First-principles data

| compound | symmetry | case | method | residual electrical resistivity [micro-ohm cm] | concentration-normalised residual resistivity of the defects [μΩ cm per % of sites] |
|---|---|---|---|---|---|
| Ru (ruthenium metal) | P6_3/mmc | random substitution of ruthenium by argon, concentration of 6.2 per 100 host sites, no thermal vibrations, isotropic average | r2SCAN + Kubo-Greenwood on PBEsol geometries | 55.9 | 8.9 |